{"formula": "Li2CuVSe2S2", "sg": "Pmn21", "xc": "Boltzmann equation in r2SCAN", "wave-like tunneling fraction of the lattice thermal conductivity at 300 K from the Boltzmann transport equation with r2SCAN [%]": 3.85, "maximum-to-minimum directional phonon thermal conductivity ratio at 300 K from the r²SCAN functional": 1.8, "lowest directional κ_L at 300 K (r2SCAN) [W/(m·K)]": 2.32, "average frequency-normalised phonon broadening at 300 K at the r2SCAN level [%]": 2.9, "average lattice thermal conductivity at 300 K from the Boltzmann transport equation with r2SCAN [W/(m·K)]": 3.17}
{"formula": "trigonal Nd2CaNS2", "sg": "P-3m1, No. 164", "xc": "DFT (r2SCAN)", "median-to-maximum ratio of the plasma frequencies along the three principal axes": 1, "solar absorptance of a flat surface [%]": 64, "T_vis (daylight, 10 nm thick film) [%]": 79, "localized surface plasmon resonance quality factor −ε_1/ε_2 at 633 nm": 0.10, "633 nm reflectivity [%]": 25, "difference in reflectivity between polarization directions at a wavelength of 633 nm [points]": 28}
{"formula": "monoclinic barium phosphide (Ba3P)", "sg": "C2/m, No. 12", "xc": "DFT (LDA)", "bulk modulus B [GPa]": 12}
{"formula": "orthorhombic vanadium rhenium sulfide (VReS4)", "sg": "Pnma, No. 62", "case": "(001) facet", "xc": "r2SCAN+rVV10", "surface energy σ [J m-2]": 0.2}
{"formula": "hexagonal lithium niobium oxide (Li2Nb3O6)", "sg": "P63/mcm, No. 193", "xc": "DFT-PBEsol", "bulk modulus B [GPa]": 131}
{"formula": "cubic thorium iron carbide (Th11Fe12C18)", "sg": "I-43m, No. 217", "xc": "DFT (r2SCAN)", "ΔE_f [eV atom⁻¹]": -0.3}
{"formula": "Ir4Zn3Al", "sg": "Im-3m", "case": "(211) surface", "xc": "DFT (r2SCAN)", "surface energy σ [J m-2]": 2.4}
{"formula": "LiCuBe7", "sg": "I41md", "xc": "DFT (r2SCAN)", "bulk modulus B [GPa]": 110}
{"formula": "rhombohedral scandium bromide (ScBr3)", "sg": "R-3, No. 148", "case": "(0001) facet", "xc": "r2SCAN+rVV10", "surface energy σ [J m-2]": 0.1}
{"formula": "ScHf2Ta4Nb8", "sg": "I4/m", "xc": "DFT (r2SCAN)", "magnetic moment per atom [μB/atom]": 0.0}
{"formula": "monoclinic ScTiB2O6", "sg": "P21/c, No. 14", "case": "(20-1) facet", "xc": "DFT (r2SCAN)", "surface energy σ [J m-2]": 1.2}
{"formula": "tetragonal sodium ruthenium germanide (Na4RuGe)", "sg": "P4/nmm, No. 129", "xc": "DFT (r2SCAN)", "ΔE_f [eV atom⁻¹]": -0.1}